DFT results

Calculations on tetragonal Pt8CrO4(SO4)7 (P-4) with hybrid DFT (HSE06) yield a calculated SOC-corrected band gap of 1.62 eV.